Calculated properties

Crystal & Symmetry & Case & Method & Remark & Result \\
\hline
AlN, layered hexagonal, buckling suppressed by constraint, cation-site dopants Mg (16.7%) and Ti (16.7%) & - & wz (0001) in-plane lattice, ε$_∥$ = -2%, 1 SQS, Al$_{32}$Mg$_8$Ti$_8$N$_{48}$ & r2SCAN+rVV10 & - & ECN(Al) 3.3; d$_{mean}$(Al), bond length 1.796 Å; ECN(Mg) 3.7; d$_{mean}$(Mg), bond length 1.929 Å; ECN(Ti) 3.7; d$_{mean}$(Ti), bond length 1.865 Å \\
4H-SiC & No. 186 & P–Mg complex (P$_\text{C}$–Mg$_\text{Si}$), on the quasi-cubic site of C and the quasi-cubic site of Si, net spin 3 μB at charge +2 and 2 μB at charge +1 & r2SCAN & the spin is unsure; one charge would lose its carrier to a band; such values missed their lab check & spectral width of the emission at T = 0 K (e⁻ capture, initial q = +2) 0.30 eV \\
Al$_2$O$_3$ on indium-terminated (001) InP & - & In dangling bond (backed by two P and one O) (charge +1; 0.6 Å into the InP from the interface; nearest its centre are In at 0.0 Å, O at 2.1 Å and O at 2.3 Å) in a stack & PBEsol on HSE06 geometries & atoms' shifts narrowly missed their lab check; one small model of the interface; the defect has rebonded away from its first site & defect-induced initial-state Al 2p CLS of a single atom at 3.5 Å from the centre of the defect 0.23 eV; defect-induced initial-state O 1s CLS of a single atom at 3.7 Å from the centre of the defect 0.11 eV; defect-induced initial-state In 3d CLS of a single atom at 3.8 Å from the centre of the defect 0.24 eV; defect-induced initial-state In 3d CLS of a single atom at 3.9 Å from the centre of the defect 0.32 eV; defect-induced initial-state O 1s CLS of a single atom at 4.0 Å from the centre of the defect 0.20 eV; initial-state In 3d core-level shift (CLS) in binding energy due to the defect for a single atom at 4.1 Å from its centre (lower in value of 2 inequivalent sites there) 0.05 eV \\
bixbyite Y$_2$O$_3$ & - & vacancy–Si complex (V$_\text{O}$–Si$_\text{Y}$), charge +1, on the Y site with 6 O at 2.25 to 2.33 Å, atom: O with 1 Si at 1.73 Å and 3 Y at 2.37 to 2.51 Å, 1.7 Å from the defect & r2SCAN ΔSCF & such values missed their lab check & O 1s XPS chemical shift relative to the defect-free host 0.95 eV; initial-state O 1s binding-energy shift with respect to the pristine crystal 0.89 eV; ΔE$_B$(O 1s) due to final-state effects (vs. the pristine host) 0.06 eV \\
silanol-terminated SiO$_2$(101) in the α-cristobalite structure, α$_{OH}$ = 4.9 OH/nm² (single silanols only) & - & reaction O-GaCl2* + Sb(SiMe3)3 → O-GaCl(Sb(SiMe3)2)* + SiMe3Cl (ligand swap with a co-reactant; following O-H* + GaCl3 → O-GaCl2* + HCl; the grafted Ga is bonded to one O and one OH of the surface), A = 1.63 nm² per surface cell & ωB97M-V//r2SCAN+rVV10 & not checked against measurements & E$_a$ from the adsorbed state 1.32 eV; E$_{TS}$ relative to separated reactants -0.18 eV; reverse barrier from the adsorbed products 1.19 eV \\
β-Ga$_2$O$_3$ (010) surface without adsorbates & - & Si atom (in Cl4Si2; bonded to 2 Cl and Si, and to O of the surface; Si-Cl 2.04 Å, Si-Si 2.36 Å, Si-surface O 1.60 Å) of reacted Si2Cl6 (split into Cl4Si2 (on O) and 2 × Cl (on Ga)), areal coverage of 0.73 per square nanometer & PBEsol ΔSCF on r2SCAN+rVV10 geometries & its lab check passed, but had no case like this; the surface is metastable, as it has a lower form; other products may be lower & E$_B$(Si 2p3/2) (adsorbate-free surface E$_{vac}$ = 0, calibrated to one experimental line) 107.38 eV \\
OH⁻-mediated Si–O bond scission in the SiO$_2$ model cluster Si(OSiH$_3$)(OH)$_2$-OSiH$_3$ in water & - & A-type (associative) path, +1 explicit H2O, 1 M etchant & ωB97M-V/SMD//B3LYP-D4 & this method missed its lab check; with so few waters the barrier may be far off & gas-phase electronic contribution to the activation free energy at 25 °C 19.8 kJ/mol; continuum solvation contribution to the Gibbs energy of activation at 25 °C 27.1 kJ/mol; ΔZPE‡ at 25 °C -1.5 kJ/mol; thermal enthalpy term ΔH‡_therm of the Gibbs energy of activation at 25 °C -3.7 kJ/mol; −TΔS‡ at 25 °C 9.9 kJ/mol \\
clean ($\bar{1}$11) face of HfO$_2$ in the monoclinic phase & - & I atom (in I3Si; bonded to Si, and to Hf of the surface; one of 2 alike) of reacted SiI4 (split into I3Si (on Hf and O) and I (on Hf)), areal coverage of 0.76 per square nanometer & HSE06 ΔSCF on r2SCAN+rVV10 geometries & not checked against measurements; other products may be lower & ΔBE(I 3d5/2) vs. I bonded to Si in SiI$_4$(g) -0.53 eV \\
hafnium zirconium oxide HfZrO$_4$ & No. 7 & N at an interstitial site, N↑ − N↓ equivalent to 1 μB at q = +4 and 0 μB at q = +3, higher-lying local minimum at q = +3 & HISS & one charge is never the lowest (negative U); an unsure charge correction; such barriers missed their lab check, and real ones can be far lower & classical electron capture barrier at charge +4 from the configuration coordinate diagram 2.24 eV; electron capture barrier from Marcus theory (initial charge state +4) 1.49 eV \\
interstitial hydrogen near the interface between amorphous La$_2$O$_3$ and the underlying amorphous SiO$_2$ & - & at a depth of 1.6 Å in amorphous La$_2$O$_3$ from interface 2, bonded to 1 La + 1 O for q = +1 and to 4 La for q = -1 & HSE06 & one site in one model; a metastable level; the H stays a proton, with its electrons on the stack's own atoms; this method missed its lab check & optical (vertical) transition level ε$_{opt}$(0→+1) with respect to the valence band maximum of amorphous La$_2$O$_3$ 3.12 eV; ionic relaxation energy in charge state +1 after a vertical transition from charge state 0 1.05 eV; mass-weighted displacement ΔQ between charge states +1 and 0 5.3 amu^½ Å \\
amorphous GaZnO_x (Ga/Zn = 1/1) & - & Ga atom (neighbours O at 1.86, 1.88 and 1.92 Å; nearest metal Zn at 2.77 Å; 1.89 Å from the defect) with the most spin in its sphere at an O vacancy holding one H (charge 0; as H on metal; the missing O was bonded to 1 Ga and 2 Zn; nearest metals Zn at 1.6 Å, Ga at 1.9 Å, Zn at 1.9 Å, Ga at 3.3 Å and Ga at 3.4 Å) & HSE06 on r2SCAN geometries & a learned potential made the glass; this form is never the stable one in HSE06 & atomic s spin population ρ$_s$ in the PAW sphere 0.165 electrons; α minus β p-electron population in the atom's PAW sphere 0.116 electrons; local d spin magnetization in the PAW sphere 0.007 electrons \\
CuAl2 & I4/mcm & C16 structure, in tension along [110], other stresses relaxed & r2SCAN & - & strain energy at 1% tensile strain 0.8 meV per atom; strain energy at 2.5% tensile strain 4.6 meV per atom \\
2H-AlN & - & Zr–Ga complex (Zr$_\text{Al}$–Ga$_\text{Al}$), spin-1/2 center with charge 0, near-Cs symmetry & DD-PBE0 on HSE06 geometries & - & total aluminum spin population 0.16 electrons; total gallium spin population 0.01 electrons; total nitrogen spin population 0.23 electrons; total zirconium spin population 0.60 electrons \\
the gas-phase dissociative ionization e⁻ + GaMe2(NMe3) → GaMe2 + NMe3⁺ + 2 e⁻ & - & - & CCSD(T)//ωB97X-D3(BJ) & not checked against measurements & thermodynamic energy threshold E$_{thr}$ at 0 K 8.68 eV \\
amorphous ZnSnO3 & - & reaction Zn-O + H2O → Zn-OH + H-O of one molecule with one Zn-O bond, at one 2 Å bond picked for a low transition state, with the attacked Zn bonded to 4 O, and the leaving O to 2 Zn and 1 Sn at angles of 97° and 125° to the bond & r2SCAN+rVV10 & barely checked against measurements; a learned potential made the glass; other bonds change too; probably about 0.2 eV too low, to judge by coupled cluster on molecules; the search is unsure in glasses with a metal; includes a lasting rearrangement of the glass & energy of the activated complex relative to the free gas and the bare glass 0.12 eV \\
Ge(111), with one H on each top Ge atom & - & etch step (*Ge)GeH2Cl + HF(g) → *GeH + GeH2ClF(g) (HF breaking the last Ge-Ge back bond), 1.25 nm² cell & r2SCAN+rVV10 & its k-points omit Γ, so the gap may be too wide & pre-reaction highest occupied energy level of the slab with respect to vacuum -4.93 eV; LUMO level of the slab before the etch step (E$_{vac}$ = 0) -3.44 eV; position of the slab's highest occupied electronic level after the step and loss of any gaseous product (vacuum level set to zero) -4.69 eV \\
pristine W(100) & - & one impact of a neutral 25 eV He atom, θ = 0°, trajectory passing 1.81 Å from one outermost W and 1.89 Å from a second outermost W, substrate at 0 K & PBEsol on r2SCAN geometries & not checked against measurements; one trajectory, not a mean & E(relaxed slab) + E(departed species at rest) − E(initial slab) − E(free projectile) 1.48 eV \\
orthorhombic Sb$_2$S$_3$ & - & Gd dopant on a Sb site, at the 4c position, 5 × S at ⟨d⟩ = 2.70 Å & r2SCAN+rVV10 & this charge state isn't settled & nearest-neighbour Gd–S distance, charge state +2 2.73 Å; Gd off-site displacement, q = +2 0.91 Å; nearest-neighbour Gd–S distance, charge state 0 2.80 Å; Gd off-site displacement, q = 0 0.50 Å; nearest-neighbour Gd–S distance, charge state -2 2.67 Å; Gd off-site displacement, q = -2 0.33 Å \\
an isolated pair of neutral Lu and Re atoms & - & lowest electronic state found & scalar-relativistic r2SCAN & - & HOMO energy at 1.5 Å -3.41 eV; HOMO energy at 1.6 Å -3.13 eV; HOMO energy at 1.8 Å -3.64 eV; HOMO energy at 2 Å -3.70 eV; HOMO energy at 2.2 Å -3.81 eV \\
tantalum silicide Ta$_2$Si & No. 140 & self-supporting film (orientation (101), thickness 0.39 nm), slab of 6 atomic planes cleaved to leave Ta 0.34 Å above the underlying Si plane on each face, conduction along [010] at 300 K & PBEsol + non-self-consistent spin-orbit coupling on rescaled r2SCAN geometries & not checked against measurements & ballistic conductance per unit width G/W 3.15 G₀/nm; ballistic Landauer conductance per cross-sectional area G/A 0.626 ×10¹⁵ S/m²; ballistic conductance per unit area relative to bulk 2.43; CRTA conductivity divided by the bulk value at identical τ 2.58 \\
acid-assisted hydrolytic rupture of the Si–Cl bond in Si(SiH$_3$)$_3$–Cl (a cluster mimicking halogen-etched silicon) by the H$_3$O⁺ ion in aqueous media & - & 2 additional explicit H₂O, etchant at 1 mol L⁻¹, associative reaction path & ωB97M-V/SMD//B3LYP-D4 & this method missed its lab check; the change with temperature is unreliable; rough, as its top isn't a saddle; probably too high, as the hydronium must stay beside the bond & overall free-energy barrier ΔG‡ (80 °C, largest climb from the reactants or any earlier minimum) 92.6 kJ/mol; log10(k$_{Eyring}$/s⁻¹) per bond at 80 °C with 1 mol/L etchant -0.8; overall free-energy barrier ΔG‡ (160 °C, largest climb from the reactants or any earlier minimum) 106.3 kJ/mol; log10(k$_{Eyring}$/s⁻¹) per bond at 160 °C with 1 mol/L etchant 0.1 \\
gas-phase electron-impact dissociative ionization e + MoFCl$_5$ → MoCl$_5$⁺ + F + 2e & - & - & CCSD(T)//ωB97X-D3(BJ) & not checked against measurements; some of this molecule's thresholds have a large triples correction & thermodynamic energy threshold E$_{thr}$ at 0 K 11.97 eV \\
RuSi & Pm-3m & in shear on (123) along [11-1], other stresses relaxed & r2SCAN & past the first instability in r2SCAN & minimum eigenvalue of the acoustic tensor at 14% shear strain 47.5 GPa; minimum eigenvalue of the acoustic tensor at 21% shear strain 13.6 GPa \\
Cu & Fm-3m & Co-Cl pair (Co on Cu's site and Cl on Cu's site), 108-site supercell, 3.60 Å apart, on lattice sites 3.57 Å apart, sharing 4 host neighbours & RPBE on rescaled r2SCAN geometries & the same calculation in r2SCAN missed its lab check on indium's pairs in Cu and Ag & binding energy (positive for attraction) -0.057 eV \\